DFT results

Pb2CoTeO6 in R-3, +3.6% uniaxial strain along [0001] by PBEsol+SOC => magnetic moment 0.30 μB per atom
NbCrSe5 in P21/m by rev-vdW-DF2 => volume 21.4 Å³ per atom